Calculated properties

Task: estimate the GLLB-SC result for Se5S (P1, #1) (+2% strain along the [001] axis, no transverse cell relaxation).
Answer: mean electron effective mass 0.29 electron masses

Task: estimate the DFT (PBEsol) result for ordered Ge0.25Si0.75O2 (Immm, #71) ([010] axis strained uniaxially by -1.5%).
Answer: lattice constant a 5.486 Å, lattice constant b 5.892 Å, lattice constant c 6.022 Å, density 4.860 g/cm³, mean distance to the nearest neighbour 1.777 Å and shortest distance from Si to its first shell of neighbours 1.755 Å

Q: What does PBEsol+D3(BJ) give for Ga2TeSe (P-6m2) (remark: without LO-TO splitting)?
A: The highest zone-center phonon frequency is 307 cm⁻¹.

Task: estimate the r2SCAN meta-GGA result for MnTi2ZrO6 (R3, #146) (remark: doubtful).
Answer: density of states within about 0.2 eV of the Fermi level 0.641 states/eV per atom and spin polarisation near the Fermi level 13.51 %

Task: estimate the DFT (PBEsol) result for ZnCo2S4 (Fd-3m, #227).
Answer: density 4.849 g/cm³, mean distance to the nearest neighbour 2.243 Å, lattice constant a 9.485 Å and mean distance from the Co site to its 6 nearest neighbours 2.231 Å

Task: estimate the DFT (PBEsol) result for Co3Au3Al2 (Fmmm).
Answer: formation energy -0.13 eV per atom

Q: What does DFT (PBEsol) give for ordered BaTi0.5Zr0.5O3 (P4/mmm, #123) ([100] axis strained uniaxially by -1%) (remark: doubtful)?
A: The hole mass (harmonic mean over directions) is 1.247 m_e.

Q: What does r2SCAN meta-GGA give for TiNbAl6 (Cmmm, #65) ([100] axis strained uniaxially by -1.5%)?
A: The volume is 15.5 Å³ per atom.

Q: What does GFN1-xTB (tight binding) give for Al8As7Sb (Pm) (-1% biaxial strain in the (001) plane)?
A: The energy relative to the unstrained cell is 1.303 meV/atom and the mean in-plane stress, positive in tension is -0.972 GPa.

Q: What does DFT (PBE) give for wurtzite lithium iodide ((0001) biaxial strain, ε = -0.75%)?
A: The hole mass (harmonic mean over directions) is 0.908 m_e.

Task: estimate the DFT (PBEsol) result for HfZr2TiO8 (Cmm2) (-3% biaxial strain in the (001) plane).
Answer: calculated smallest direct gap 2.734 eV

Task: estimate the r2SCAN meta-GGA result for ordered Ge0.5Sn0.5S0.5Te0.5 (P4/mmm, #123) (under 2 GPa).
Answer: lattice constant a 4.098 Å, lattice constant c 5.963 Å, density 5.820 g/cm³, mean distance to the nearest neighbour 2.898 Å, shortest distance from Te to its first shell of neighbours 2.898 Å and longest distance from Te to its first shell of neighbours 2.982 Å